Computed values

At the r2SCAN ΔSCF level, an O atom (neighbours Ga at 1.82 Å (which has 4 O), In at 2.11 Å (6 O), In at 2.19 Å (5 O)) in amorphous indium gallium zinc oxide with an atomic ratio of In:Ga:Zn = 3:1:1 (pristine, quenched model 7) (remark: not checked against measurements; a learned potential made the glass) shows an O 1s core-level shift (CLS) from the mean O binding energy in the pristine film of 0.60 eV.

At the HSE06 on r2SCAN+rVV10 geometries level, wurtzite Al0.75Sc0.25N with Hf on 4.17% of the cation sites and C on 4.17% of the anion sites (stress-free, one quasi-random Al34Sc12Hf2C2N46 cell) (remark: this method missed its lab check) shows a theoretical energy gap (counting any defect levels) of 3.87 eV.

According to LAK on r2SCAN geometries, a Zn atom (bonded to 5 O at 1.92 to 2.36 Å) in a-Ga-Zn-O (cation ratio Ga:Zn = 1:1) (pristine, quenched model 4) (remark: such values missed their lab check; a learned potential made the glass) has a ⁶⁷Zn C_Q of 16.8 MHz.

At the HSE06 on r2SCAN+rVV10 geometries level, osmium-doped 2H-WSe$_{2}$ (P63/mmc) at a doping level of 6.7×10²⁰ atoms/cm³ (4.17% W-site substitution) (bulk, neutral dopants in a periodic supercell, pristine r2SCAN+rVV10 lattice constants, C2v site symmetry, SOC neglected) (remark: not checked against measurements; one dopant per cell can't show mixed charge states) shows a number of itinerant carriers in the host bands per dopant of 0.00.